{"formula": "gaseous MgEtCl⁺", "case": "doublet, cation of: chloro(ethyl)magnesium", "xc": "ωB97X-D3(BJ)", "Mg–C interatomic distance (central atom to ligand) [angstrom]": 2.272, "d(Mg–Cl) [angstrom]": 2.122, "angle subtended at Mg by C and Cl [deg]": 174}